- orthorhombic AgPdSrGe2 in F222: vdW-DF3-opt1 near-Fermi-level density of states (DOS, window half-width ≈ 0.4 eV) 0.450 states/eV per atom
- cubic In2Pt in Fm-3m: MS-PBEl computed electronic band gap 0.00 eV
- CdZnSSe in P3m1, -0.8% biaxial strain in the (0001) plane: PET-MAD-S 1.6 (machine-learned potential) cell volume per atom 23.8 Å^3/atom
- Ba2IrH5 in I4mm: PET-OMAD-S (machine-learned potential) cell volume per atom 15.8 Å^3/atom
- Ni2Te in Cmcm, +1.5% biaxial strain in the (010) plane: r2SCAN+rVV10 cell volume per atom 17.5 Å^3/atom
- trigonal La3As2S in P-3m1: HSE computed electronic band gap 0.00 eV
- 3R-WS2 in R3m, +1.5% biaxial strain in the (0001) plane: PET-OMat-S+D3(BJ) (machine-learned potential) E(ε) − E(0) 6.283 meV per atom, ⟨σ∥⟩ (tension positive) 3.814 GPa
- triclinic Sn2PbZnP3Sb in P1, -1% biaxial strain in the (100) plane: SOGGA11-X computed direct band gap 2.508 eV
- cubic AlCoPtZr in F-43m: LDA (remark: not the ground state; doubtful) cell volume per atom 14.7 Å^3/atom
- HfTi2SnC4 in P3m1: HISS+SOC computed direct band gap 1.794 eV
- tetragonal Al4Nb2Y in I4/mmm: r²SCAN room-temperature resistivity 25.5 μΩ cm
- orthorhombic SnAu2BaTe4 in I222: GAM (remark: doubtful: it relaxed to a cell whose proportions differ from the given one's by over 8%) speed of sound (shear waves, polycrystal) 0.967 km s⁻¹, Debye temperature derived from elastic moduli 94.31 K
- BaMgPd2Zn in I-4m2: PET-MAD-S 1.6 (machine-learned potential) cell volume per atom 21.9 Å^3/atom
- BaPtWO6 in P312: r²SCAN (remark: without LO-TO splitting) highest-frequency Γ mode without LO–TO splitting 762 1/cm
- rhombohedral HfNa2SO6 in R-3: HISS+SOC cell volume per atom 9.9 Å^3/atom
- triclinic InSeH in P1: HSE06+D3(BJ) lowest optical phonon frequency at Γ (imaginary shown as negative) 39.87 1/cm